First-principles data

formula & method & activation barrier from the separately adsorbed reactants [eV] \\
\hline
HCOOH* + O* -> HCOO* + OH* on Ru (0001) & RPBE//rev-vdW-DF2 & 0.45 \\